Computed values

Compound, Space group, Functional, Remark, Formation enthalpy [eV atom⁻¹], measured
CaV2O6, "C2/m, no. 12", HSE, it relaxed far from the starting structure, -2.69, formation enthalpy -2330 kJ/mol (298 K)